formula	symmetry	system	theory	remark	result
rock salt CrN	Fm-3m	-	PBEsol	not the ground state; doubtful	nearest-neighbor distance averaged over all atoms 2.027 Å; mean Cr-site bond distance (CN = 6) 2.027 Å
monoclinic Pt2Pd3RuSi3	Pm	-2.25% strain along [100], no Poisson relaxation	r2SCAN	-	nearest-neighbor distance averaged over all atoms 2.391 Å; shortest Si–neighbor distance in the first coordination shell 2.328 Å; largest Si–ligand distance in the first coordination shell 2.595 Å
monoclinic InTe	C2/m	keeping the InSe lattice	PBE+D3(BJ)	-	nearest-neighbor distance averaged over all atoms 2.766 Å; mean Te-site bond distance (CN = 3) 2.829 Å
ordered W0.75Mo0.25S2	-	atomically thin sheet, +2% in-plane uniaxial strain perpendicular to the shortest lattice vector, other dimensions fixed	PBEsol	-	nearest-neighbor distance averaged over all atoms 2.399 Å; thickness d from the bottommost to the topmost atom 3.109 Å; shortest Mo–neighbor distance in the first coordination shell 2.400 Å; largest Mo–ligand distance in the first coordination shell 2.414 Å
cubic GaSb	F-43m	keeping the InSb lattice	PBE	-	nearest-neighbor distance averaged over all atoms 2.870 Å; mean Ga-site bond distance (CN = 4) 2.870 Å
cryolite-type Na3LuF6	-	keeping the Na3ScF6 lattice	r2SCAN	-	nearest-neighbor distance averaged over all atoms 2.145 Å; mean Lu-site bond distance (CN = 6) 2.123 Å
cubic ZrSiO4	F-43m	keeping the TiSiO4 lattice	PBEsol	-	nearest-neighbor distance averaged over all atoms 1.614 Å; mean Zr-site bond distance (CN = 4) 1.860 Å
tetragonal Cu2CdSiSe4	I-4	+1.5% strain along [001], no Poisson relaxation	PBEsol	-	nearest-neighbor distance averaged over all atoms 2.389 Å; shortest Cu–neighbor distance in the first coordination shell 2.397 Å; largest Cu–ligand distance in the first coordination shell 2.433 Å
HfTi3O8	Cm	-3.6% biaxial strain in the (001) plane, other dimensions held	PBEsol	-	nearest-neighbor distance averaged over all atoms 1.839 Å; shortest Ti–neighbor distance in the first coordination shell 1.726 Å; largest Ti–ligand distance in the first coordination shell 2.096 Å
monoclinic TaHf2VC2	Cm	keeping the TaNb2VC2 lattice	PBE	-	nearest-neighbor distance averaged over all atoms 2.127 Å; mean Hf-site bond distance (CN = 3) 2.239 Å
rhombohedral PbZnSSe	R3m	keeping the PbCdSSe lattice	PBE	-	nearest-neighbor distance averaged over all atoms 2.576 Å; mean Zn-site bond distance (CN = 4) 2.546 Å
RbNaNiF4	I4mm	on the lattice of KNaNiF4	PBEsol	-	nearest-neighbor distance averaged over all atoms 2.105 Å; mean Rb-site bond distance (CN = 9) 2.761 Å
GaVC2	Cm	+4.5% biaxial strain in the (001) plane, other dimensions held	PBEsol	-	nearest-neighbor distance averaged over all atoms 1.941 Å; shortest Ga–neighbor distance in the first coordination shell 2.052 Å; largest Ga–ligand distance in the first coordination shell 2.165 Å
rhombohedral ordered Sn1.5Ge1.5N4	R3	-2.4% biaxial strain parallel to (0001), zero out-of-plane strain	PBEsol	-	nearest-neighbor distance averaged over all atoms 1.886 Å; shortest Sn–neighbor distance in the first coordination shell 1.983 Å; largest Sn–ligand distance in the first coordination shell 2.029 Å
trigonal IrCuSbAs	P3m1	keeping the CoCuSbAs lattice	PBEsol	-	nearest-neighbor distance averaged over all atoms 2.485 Å; mean Ir-site bond distance (CN = 8) 2.540 Å
orthorhombic ordered Sn0.5Ge0.5Se0.5Te0.5	Pmn21	+1.5% strain along [100], no Poisson relaxation	rev-vdW-DF2	-	nearest-neighbor distance averaged over all atoms 2.777 Å; shortest Sn–neighbor distance in the first coordination shell 2.975 Å; largest Sn–ligand distance in the first coordination shell 3.511 Å